{"formula": "GeSe₃V", "sg": "P2₁/m", "xc": "r2SCAN+rVV10", "elastic constant (C11) [GPa]": 141, "elastic constant (C12) [GPa]": 24.9, "elastic constant (C13) [GPa]": 15.1, "elastic constant (C22) [GPa]": 127, "elastic constant (C23) [GPa]": 13.0, "elastic constant (C33) [GPa]": 43.0}
{"formula": "Ge₂S₃Sc₆Se", "sg": "C2/m", "xc": "r²SCAN", "elastic constant (C44) [GPa]": 82.3, "elastic constant (C55) [GPa]": 54.0, "elastic constant (C66) [GPa]": 52.5, "elastic constant (C15) [GPa]": 13.3, "elastic constant (C25) [GPa]": -7.8, "elastic constant (C35) [GPa]": -6.4}
{"formula": "Ag₂BaTe₂", "sg": "P3̄m1", "xc": "r2SCAN+rVV10", "remark": "elastically unstable", "elastic constant (C11) [GPa]": 68.6, "elastic constant (C12) [GPa]": 34.8, "elastic constant (C13) [GPa]": 30.3, "elastic constant (C33) [GPa]": 67.3, "elastic constant (C44) [GPa]": -16.2, "elastic constant (C14) [GPa]": -5.2}
{"formula": "CrFe₂O₅", "sg": "C2/c", "xc": "r2SCAN+U", "elastic constant (C46) [GPa]": 5.7}
{"formula": "AgAu₃I₈Rb₂", "sg": "C2/c", "xc": "r2SCAN+rVV10", "elastic constant (C46) [GPa]": -2.3}
{"formula": "Y3Au3Zn8", "sg": "C2/m", "xc": "r²SCAN", "elastic constant (C11) [GPa]": 154, "elastic constant (C12) [GPa]": 60.9, "elastic constant (C13) [GPa]": 68.4, "elastic constant (C22) [GPa]": 153, "elastic constant (C23) [GPa]": 89.5, "elastic constant (C33) [GPa]": 149}
{"formula": "IrO₆ScSr₃", "sg": "R3̄c", "xc": "r²SCAN", "elastic constant (C11) [GPa]": 207, "elastic constant (C12) [GPa]": 82.9, "elastic constant (C13) [GPa]": 70.8, "elastic constant (C33) [GPa]": 269, "elastic constant (C44) [GPa]": 64.9, "elastic constant (C14) [GPa]": 10.7}
{"formula": "As₅BiLa₆", "sg": "C2/m", "xc": "r2SCAN+rVV10", "elastic constant (C46) [GPa]": 18.1}
{"formula": "ordered CuIn₀.₅Ga₁.₅", "sg": "P4̄m2", "xc": "r²SCAN", "elastic constant (C11) [GPa]": 135, "elastic constant (C12) [GPa]": 51.2, "elastic constant (C13) [GPa]": 66.2, "elastic constant (C33) [GPa]": 119, "elastic constant (C44) [GPa]": 38.3, "elastic constant (C66) [GPa]": 25.4}
{"formula": "BCuIr₂Y", "sg": "P4/mmm", "xc": "r²SCAN", "elastic constant (C11) [GPa]": 413, "elastic constant (C12) [GPa]": 135, "elastic constant (C13) [GPa]": 90.8, "elastic constant (C33) [GPa]": 323, "elastic constant (C44) [GPa]": 19.7, "elastic constant (C66) [GPa]": 103}
{"formula": "LaMgAuGa2", "sg": "Imm2", "xc": "r²SCAN", "elastic constant (C44) [GPa]": 50.5, "elastic constant (C55) [GPa]": 42.6, "elastic constant (C66) [GPa]": 42.5}
{"formula": "CuZr₂", "sg": "C2/m", "xc": "r²SCAN", "elastic constant (C46) [GPa]": 9.1}
{"formula": "NaEuGeO4", "sg": "Pnma", "xc": "r²SCAN", "elastic constant (C44) [GPa]": 39.6, "elastic constant (C55) [GPa]": 45.7, "elastic constant (C66) [GPa]": 41.6}
{"formula": "CuHfInSe₃", "sg": "P2₁/m", "xc": "r²SCAN", "elastic constant (C11) [GPa]": 40.4, "elastic constant (C12) [GPa]": 16.7, "elastic constant (C13) [GPa]": 32.3, "elastic constant (C22) [GPa]": 96.7, "elastic constant (C23) [GPa]": 24.8, "elastic constant (C33) [GPa]": 70.6}
{"formula": "Ba2Mg6Zn", "sg": "C2/m", "xc": "r²SCAN", "elastic constant (C44) [GPa]": 12.3, "elastic constant (C55) [GPa]": 18.6, "elastic constant (C66) [GPa]": 11.3, "elastic constant (C15) [GPa]": 3.8, "elastic constant (C25) [GPa]": -1.1, "elastic constant (C35) [GPa]": -6.0}
{"formula": "C8H12FNO4S", "sg": "P-1", "xc": "r2SCAN+rVV10", "elastic constant (C11) [GPa]": 27.5, "elastic constant (C12) [GPa]": 12.3, "elastic constant (C13) [GPa]": 9.5, "elastic constant (C22) [GPa]": 24.9, "elastic constant (C23) [GPa]": 9.1, "elastic constant (C33) [GPa]": 18.1}
{"formula": "O₇SeTeZn₂", "sg": "P2₁", "xc": "r²SCAN", "elastic constant (C11) [GPa]": 121, "elastic constant (C12) [GPa]": 34.6, "elastic constant (C13) [GPa]": 42.9, "elastic constant (C22) [GPa]": 68.9, "elastic constant (C23) [GPa]": 30.0, "elastic constant (C33) [GPa]": 84.5}
{"formula": "AgInSe₄Si", "sg": "I4̄", "xc": "r2SCAN+rVV10", "elastic constant (C16) [GPa]": -0.2}
{"formula": "AsPtTe₄", "sg": "C2/m", "xc": "r2SCAN+rVV10", "elastic constant (C46) [GPa]": 1.9}
{"formula": "IrRhSi₂Y", "sg": "I4̄m2", "xc": "r²SCAN", "elastic constant (C11) [GPa]": 306, "elastic constant (C12) [GPa]": 141, "elastic constant (C13) [GPa]": 101, "elastic constant (C33) [GPa]": 292, "elastic constant (C44) [GPa]": 104, "elastic constant (C66) [GPa]": 145}
{"formula": "O₂₉V₁₂", "sg": "P1̄", "xc": "r2SCAN+U", "elastic constant (C24) [GPa]": 3.5, "elastic constant (C25) [GPa]": -0.4, "elastic constant (C26) [GPa]": -0.2, "elastic constant (C34) [GPa]": -0.3, "elastic constant (C35) [GPa]": -0.3, "elastic constant (C36) [GPa]": -0.1}
{"formula": "AgCuGeHgSe₄", "sg": "I4̄", "xc": "r2SCAN+rVV10", "elastic constant (C16) [GPa]": -0.6}
{"formula": "Bi₂Ca₂Sn", "sg": "P6₃/mmc", "xc": "r2SCAN+rVV10", "elastic constant (C11) [GPa]": 69.4, "elastic constant (C12) [GPa]": 51.3, "elastic constant (C13) [GPa]": 22.0, "elastic constant (C33) [GPa]": 41.1, "elastic constant (C44) [GPa]": 13.0}
{"formula": "N₄Na₂NpPu", "sg": "P2/m", "xc": "r²SCAN", "elastic constant (C44) [GPa]": 43.2, "elastic constant (C55) [GPa]": 42.5, "elastic constant (C66) [GPa]": 43.4, "elastic constant (C15) [GPa]": 3.4, "elastic constant (C25) [GPa]": -38.8, "elastic constant (C35) [GPa]": -49.4}